| crystal | system | theory | remark | avg. reaction energy, zero to current coverage [eV] |
|---|---|---|---|---|
| initially clean Si(111)-(2×2) adatom–rest-atom surface after adsorption of 1.3 F atoms per nm² | reaction F(g) → F(surface), simulation cell with a 1.53 nm² cross-section parallel to the surface | RPBE//r2SCAN+rVV10 | r2SCAN+rVV10 missed its lab check on metals | -5.34 |